Simulation summary

crystal & symmetry & theory & reflection dip wavelength λ_dip [nm] & minimum reflectance of the dip [%] \\
\hline
LiNdSn & P63mc, #186 & r2SCAN & 400 & 36 \\
Y3BC3 & P4/mmm, #123 & r2SCAN & 560 & 27 \\